Computed values

antifluorite dilithium sulfide, ε_biax = +1.2% in the (110) plane
functional: revPBE+D3(BJ)
strain energy: 1.393 meV atom⁻¹
average of the two in-plane principal stresses (tension taken as positive): 1.307 GPa